Calculated properties

Q: What does ωB97X-D3(BJ) give for gaseous MnH(CO)3 (name: tricarbonylhydridomanganese) (remark: a ground state's spin is unsure)?
A: The maximum C–Mn–H valence angle is 180 °.